We ran r2SCAN on WTeS (F-43m) and found that its reflectance (450 nm) is 31 %, its reflectance (550 nm) is 31 %, its reflectance (633 nm) is 26 % and its reflectance (650 nm) is 24 %.

We ran r2SCAN on Al3AgSr2 (Cm) and found that its reflectance (450 nm) is 56 %, its reflectance (550 nm) is 58 %, its reflectance (633 nm) is 56 % and its reflectance (650 nm) is 54 %.

When PdIrZr6 (I4/mmm) is calculated with r2SCAN, the reflectance (450 nm) is 54 %, the reflectance (550 nm) is 61 %, the reflectance (633 nm) is 65 % and the reflectance (650 nm) is 65 %.

We ran r2SCAN on Au4Mg6Ba (P-6m2) and found that its reflectance (450 nm) is 69 %, its reflectance (550 nm) is 75 %, its reflectance (633 nm) is 69 % and its reflectance (650 nm) is 69 %.